| crystal | space group | case | functional | result |
|---|---|---|---|---|
| titanium aluminum carbide Ti2AlC | No. 194 | V_Al–Ar complex, Ar coordination: 6 Ti + 6 Al | r2SCAN | shortest Ar-Ti interatomic distance 2.63 angstrom; shortest Ar-Al interatomic distance 3.30 angstrom; distance from Ar to the nearest ideal Al lattice site (vacant) 0.42 angstrom |
| titanium nitride Ti2N | No. 136 | argon at an interstitial site, other low-energy Ar position, 8 Ti + 4 N coordination, distance to nearest ideal Ti site 1.93 Å | r2SCAN | shortest Ar-Ti interatomic distance 2.31 angstrom; shortest Ar-N interatomic distance 2.62 angstrom |